Computed values

With r²SCAN, we obtain for the PdFe3(211) surface (Fm-3m, #225) a surface energy of 2.16 J/m².